PbZn2SnTe4 (space group #47) by DFT-PBEsol → volume per atom 27.7 A^3/atom
Bi2TeO6 (space group #64), at a pressure of 6 GPa by PET-OMat-S (machine-learned potential) → volume per atom 13.2 A^3/atom